First-principles data

When Ti3GeO8 in P2/m is calculated with G0W0 from r2SCAN (with r2SCAN's spin-orbit coupling added), the theoretical lowest direct G₀W₀ quasiparticle gap including SOC is 3.38 eV and the theoretical G₀W₀+SOC gap difference Eg(direct) − Eg(fundamental) is 0.00 eV.